{"formula": "baddeleyite-type hafnia", "case": "(N_O–C_O) defect complex", "xc": "PBE0", "remark": "C_O–N_O(+7) may not be converged; the host may rearrange around C_O(+6); C_O(+6) may not be converged; a level of C_O–N_O may be missing", "E_bind ((C_O-N_O)⁺⁷ from C_O⁺⁶ + N_O⁺¹, positive = bound) [eV]": 0.34}
{"formula": "monoclinic ordered Hf0.5Zr0.5O2", "sg": "Pc, #7", "case": "(Y_Hf–Mg_Hf) defect complex, atomically ordered alloy", "xc": "PBE0", "remark": "Mg_Hf–Y_Hf can rearrange into a lower defect; the host may rearrange around Mg_Hf(0)", "E_bind ((Mg_Hf-Y_Hf)⁻¹ from Mg_Hf⁰ + Y_Hf⁻¹, positive = bound) [eV]": 0.92}
{"formula": "monoclinic ZrO2", "sg": "P21/c", "case": "Cl on O's site next to Sc on Zr's site", "xc": "HSE", "remark": "the host may rearrange around Cl_O–Sc_Zr(+4); the host may rearrange around Cl_O(+3); the host may rearrange around Sc_Zr(+1)", "E_bind ((Cl_O-Sc_Zr)⁺⁴ from Cl_O⁺³ + Sc_Zr⁺¹, positive = bound) [eV]": 1.02}
{"formula": "alpha-aluminum oxide", "case": "(Mg_Al–Ga_Al) defect complex", "xc": "HSE", "remark": "some electrons of Ga_Al–Mg_Al(-3) may be the host's own; some electrons of Ga_Al(-2) may be the host's own", "E_bind (EF at the CBM, positive = bound) [eV]": -0.73}
{"formula": "β-gallium(III) oxide", "sg": "C2/m, #12", "case": "(Ge_Ga–Al_Ga) defect complex", "xc": "PBE0", "E_bind ((Al_Ga-Ge_Ga)⁺¹ from Al_Ga⁰ + Ge_Ga⁺¹, positive = bound) [eV]": 0.01}
{"formula": "alpha-quartz silica", "sg": "P3221, #154", "case": "(V_O–C_O) defect complex", "xc": "HSE", "remark": "C_O–v_O(+2) has rearranged away from the named sites; the host may rearrange around C_O–v_O(+2); a lower state of C_O–v_O(+2) may be missing; C_O–v_O(+2) may not be converged", "E_bind ((C_O-V_O)⁺² from C_O⁰ + V_O⁺², positive = bound) [eV]": 0.89}
{"formula": "4H-silicon carbide", "sg": "P63mc, #186", "case": "(As_Si–Al_Si) defect complex", "xc": "HSE", "E_bind (EF at the VBM, positive = bound) [eV]": 0.28, "E_bind (EF at midgap, positive = bound) [eV]": 0.45, "E_bind (EF at the CBM, positive = bound) [eV]": 0.45, "E_bind (neutral defects, positive = bound) [eV]": 3.42}